DFT results

Crystal & Case & Functional & Remark & E$_{seg}$ relative to the most stable bulk Mo site (negative = bound) [eV] \\
\hline
C diffusion along the Σ3 (110) twist grain boundary in bcc Mo & - & RPBE & the same calculation in r2SCAN missed its lab check & -1.17 \\
O diffusion along the coincidence interface of Mo(110) with Si-terminated 3C-SiC(111) & matched at 6:5 surface cells, rotated by 19.5°, SiC strained by 2.3% and 0.2% & DFT-PBEsol & the same calculation in r2SCAN missed its lab check; an idealized interface & -2.04 \\
Ru diffusion along the coincidence interface of Mo(001) with TiN(001) & matched at 8:9 surface cells, rotated by 45°, TiN strained by -0.7% and -0.7% & DFT-r2SCAN & this method missed its lab check; an idealized interface & -2.03 \\
O diffusion along the coincidence interface of Mo(110) with N-terminated WC-type TaN(0001) & matched at 15:14 surface cells, rotated by 0.4°, TaN strained by 1.4% and -0.7% & DFT-PBEsol & the same calculation in r2SCAN missed its lab check; an idealized interface; metastable, as the host can rebuild around the defect & -2.16 \\